crystal & space group & functional & remark & formation energy [eV/atom] \\
\hline
TiFeCoCu & P4mm & WC & doubtful: it includes the strain energy of another functional's geometry & -0.07 \\
Ag2InGaSe4 & Ama2 & PW91 & - & -0.37 \\
WV3Se7Te & P3m1 & vdW-DF2 & doubtful: it includes the strain energy of another functional's geometry & -0.38 \\
WMoN2 & Pnnm & PBE & - & -0.31 \\
Ga2BC2 & I4/mmm & PBEsol & - & 0.69 \\
AlSc2N3 & P-3m1 & PET-MAD-S 1.6+D3(BJ) (machine-learned potential) & - & -2.01 \\
TaV2WCN3 & P3m1 & PBE & - & -0.64 \\
Co2NF & R3m & r2SCAN & doubtful: it includes the strain energy of another functional's geometry & -0.60 \\